Simulation summary

At the LAK on r2SCAN geometries level, a Ga atom (bonded to 4 O; 3.66 Å from the defect) at an O vacancy (charge +2; the missing O was bonded to 1 In, 2 Ga and 1 Zn; nearest metals Ga at 2.1 Å, Ga at 2.2 Å, In at 2.5 Å, Zn at 2.8 Å and Ga at 3.7 Å) in amorphous InGaZnO4 of low density (5.53 g/cm³) (remark: such values missed their lab check; a learned potential made the glass; the sign means little, as η is near 1) shows a quadrupole coupling C_Q of ⁷¹Ga of -19.1 MHz.